First-principles data

formula, symmetry, system, method, remark, spin density integrated over the atom's Voronoi cell [electrons]
monoclinic HfO2, P21/c, "Ba on Hf's site next to Ba on Hf's site, charge -1, spin 1/2, about C1 symmetry, nucleus: Hf with 7 O at 2.03 to 2.23 Å, 6.57 Å from the atom with the most spin", r2SCAN on HSE06 geometries, this charge is never the stable one, 0.001
4H-SiC, P63mc, "Cl on C's site next to P on Si's site, 4H polytype, charge -1, spin 1/2, on the hexagonal site of C and the quasi-cubic site of Si, about C1 symmetry, nucleus: Si with 4 C at 1.88 to 1.90 Å, 2.67 Å from the atom with the most spin", r2SCAN on HSE06 geometries, -, 0.063